First-principles data

calcium nickel iron oxide (Ca4Ni11FeO16) (P1) by r2SCAN+U => maximum on-site magnetic moment 3.42 μ_B, Js 0.00 T, FM stabilisation energy against the most favourable competing order -54 meV per magnetic atom
Lu-Hf-Cu-Al compound LuHfCuAl3 (R3m) by r2SCAN meta-GGA => maximum on-site magnetic moment 0.24 μ_B, Js 0.08 T, modulus of the electron spin polarization P(EF) 11 %
MnAs2O6 (P-31m) by r2SCAN+U => maximum on-site magnetic moment 4.34 μ_B, Js 0.00 T, FM stabilisation energy against the most favourable competing order -4 meV per magnetic atom
copper aluminum oxide (Cu7Al2O10) (C2/m) by r2SCANh => maximum on-site magnetic moment 0.69 μ_B, Js 0.06 T, FM stabilisation energy against the most favourable competing order -24 meV per magnetic atom
ScLu4Gd3H8O8 (P-4m2) by r2SCAN meta-GGA => maximum on-site magnetic moment 6.84 μ_B, Js 0.00 T, FM stabilisation energy against the most favourable competing order -3 meV per magnetic atom
IrVO4 (P21/c) by HSE06 hybrid DFT => maximum on-site magnetic moment 0.83 μ_B, Js 0.00 T
potassium manganese niobium telluride (K4MnNb2Te8) (P-1) by r2SCAN+rVV10 => maximum on-site magnetic moment 4.27 μ_B, Js 0.00 T, FM stabilisation energy against the most favourable competing order -2 meV per magnetic atom
NiMgGe2O6 (C2/c) by r2SCAN meta-GGA => maximum on-site magnetic moment 1.66 μ_B, Js 0.00 T, FM stabilisation energy against the most favourable competing order -4 meV per magnetic atom
Co-Zn compound Co2Zn (I4/mmm) by r2SCAN meta-GGA => maximum on-site magnetic moment 1.77 μ_B, Js 1.10 T, modulus of the electron spin polarization P(EF) 43 %, FM stabilisation energy against the most favourable competing order 7 meV per magnetic atom
MnLaSbO6 (P312) by r2SCAN+U => maximum on-site magnetic moment 2.63 μ_B, Js 0.00 T, FM stabilisation energy against the most favourable competing order -2 meV per magnetic atom
tantalum sulfide (Ta7S12) (P-31m) by r2SCAN+rVV10 (remark: the magnetic order is undecided) => maximum on-site magnetic moment 0.46 μ_B, Js 0.00 T, modulus of the electron spin polarization P(EF) 0.00 %, FM stabilisation energy against the most favourable competing order 0.0 meV per magnetic atom
Li-Mn-Ni-Sn compound LiMnNiSn (F-43m) by r2SCAN meta-GGA => maximum on-site magnetic moment 3.91 μ_B, Js 0.83 T, modulus of the electron spin polarization P(EF) 28 %, FM stabilisation energy against the most favourable competing order 148 meV per magnetic atom
zirconium lead carbide (Zr2Pb2C) (P-3m1) by r2SCAN meta-GGA (remark: the magnetic order is undecided) => maximum on-site magnetic moment 0.04 μ_B, Js 0.03 T, modulus of the electron spin polarization P(EF) 38 %
gold chromium oxide (AuCrO2) (R-3m) by r2SCAN+U => maximum on-site magnetic moment 2.48 μ_B, Js 0.00 T, FM stabilisation energy against the most favourable competing order -4 meV per magnetic atom
Co3CaAs8O16 (P2/m) by r2SCAN+U => maximum on-site magnetic moment 2.61 μ_B, Js 0.08 T, FM stabilisation energy against the most favourable competing order -3 meV per magnetic atom
yttrium cobalt boride (YCo2B4) (Immm) by r2SCAN meta-GGA => maximum on-site magnetic moment 0.77 μ_B, Js 0.00 T, modulus of the electron spin polarization P(EF) 0.00 %, FM stabilisation energy against the most favourable competing order -20 meV per magnetic atom